Computed values

Task: estimate the r²SCAN result for the (001) surface of Mo (Im-3m) (6.3 Å film).
Answer: surface energy σ 3.44 J/m²
Experiment gives Mo (Im-3m) a mean surface energy of 1.96 J/m² (solid-vapor, at the melting point).